DFT results

[HSE06 on r2SCAN+rVV10 geometries] SrTiO3–LaAlO3 perovskite superlattice with (110) orientation, 1 and 1 cation planes in turn, stress-free (remark: not checked against measurements): E − 0.5 E(perovskite SrTiO3) − 0.5 E(perovskite LaAlO3) = 80.0 meV per formula unit